Calculated properties

According to DFT-r2SCAN, Cu self-diffusion along the coincidence interface of Cu(111) with Mo(110) (10:8 surface unit cells, twist angle 5.3°, in-plane strain in Mo of 0.3% and -1.7%) (remark: this method missed its lab check; an idealized interface) has an activation enthalpy of diffusion in the [-101] direction, including any defect formation enthalpy of 1.55 eV, an activation enthalpy of diffusion in the [1-21] direction, including any defect formation enthalpy of 1.75 eV and an activation energy in the easiest direction minus the bulk value of -0.41 eV.